Simulation summary

formula & system & method & remark & ΔE (vs. R$\bar{3}$ phase) [meV atom⁻¹] \\
\hline
ferroelectric LiNbO$_3$ & input structure in space group R3c & WC & doubtful: it includes the strain energy of another functional's geometry & -21.58 \\